Simulation summary

Compound  Space group  Theory  Result
cubic double perovskite MgSr2TeO6  Fm-3m, #225  DFT (PBE)  theoretical bandgap energy 2.2 eV
WRuO4  Cmmm, #65  DFT (PBEsol)  a 6.757 Å; lattice parameter b 6.831 Å; c-axis length 2.779 Å; theoretical density 9.033 g cm⁻³; nearest-neighbor distance averaged over all atoms 1.956 Å; shortest Ru–neighbor distance in the first coordination shell 1.989 Å